[HISS] BaNb7O9 in P4/mmm, carbon substitutional on oxygen (site 3 of 4), 5.56% C-doped: average DOS within approximately ±0.4 eV of the Fermi level = 0.119 states/eV per atom
[WC] Pd3In in Pm-3m: average DOS within approximately ±0.4 eV of the Fermi level = 0.730 states/eV per atom
[optPBE-vdW] V2Ru3Fe3 in R3m, titanium substitutional on vanadium (14-fold site), 1 out of 8: average DOS within approximately ±0.4 eV of the Fermi level = 0.871 states/eV per atom, spin polarisation near the Fermi level = -6.01 %, net magnetic moment of the simulation cell (spin only) = 35.4 μ_B, maximum site-projected spin moment = 2.840 μ_B
[AM05] W2TiMoSi4 in Pmm2, Nb substituting for W (site 3 of 4), 1 in 8: average DOS within approximately ±0.4 eV of the Fermi level = 0.517 states/eV per atom
[vdW-DF-cx] TaMoS2Se2 in P3m1, iodine substitutional on selenium (site 1 of 4), 1 out of 12: average DOS within approximately ±0.4 eV of the Fermi level = 0.429 states/eV per atom
[LDA] ZrTi4Ir in C2/m, hafnium substitutional on titanium (13-fold site), 1 out of 24: average DOS within approximately ±0.4 eV of the Fermi level = 1.204 states/eV per atom
[r2SCAN] Ta3NbRu6 in Amm2: average DOS within approximately ±0.4 eV of the Fermi level = 0.622 states/eV per atom, enthalpy of mixing ΔH_mix from the I4/mmm end members Ta2Ru3 and Nb2Ru3 = -0.095 meV per atom
[r2SCAN] ZrMoN2 in Pnma, boron substitutional on nitrogen (next to 3 Mo and 3 Zr), 1 out of 16: average DOS within approximately ±0.4 eV of the Fermi level = 0.251 states/eV per atom
[WC] TiCr2 in Fd-3m, Ta substituting for Ti, 1 in 8: average DOS within approximately ±0.4 eV of the Fermi level = 0.648 states/eV per atom
[N12] Y5GaSe4 in I4/m: average DOS within approximately ±0.4 eV of the Fermi level = 0.348 states/eV per atom
[HSE06] ditantalum nitride (Ta2N) in P-31m, lithium substitutional on tantalum, 1 out of 18: average DOS within approximately ±0.4 eV of the Fermi level = 0.240 states/eV per atom
[HSE06] Fe3Co7 in P-6m2: average DOS within approximately ±0.4 eV of the Fermi level = 0.425 states/eV per atom, spin polarisation near the Fermi level = -47.08 %, maximum site-projected spin moment = 3.234 μ_B
[BEEF-vdW] ZrTaS2Te2 in P3m1, Nb substituting for Ta, 1 in 4: average DOS within approximately ±0.4 eV of the Fermi level = 0.491 states/eV per atom
[r²SCAN+SOC] La3Ga3Al8 in Immm: average DOS within approximately ±0.4 eV of the Fermi level = 0.322 states/eV per atom
[optB88-vdW] BaSrZn2SiSn in P3m1: average DOS within approximately ±0.4 eV of the Fermi level = 0.321 states/eV per atom
[OFR2] Hf6MnSn2 in P-62m: average DOS within approximately ±0.4 eV of the Fermi level = 0.857 states/eV per atom